Within DD-RSH-CAM with spin-orbit coupling, Ba(ClO<sub>4</sub>)<sub>2</sub> [Fddd] is found to have a calculated bandgap energy of 11.2 eV.
Within r²SCAN+rVV10, Ba<sub>4</sub>Sb<sub>2</sub>O [I4mm] is found to have a calculated bandgap energy of 0.9 eV.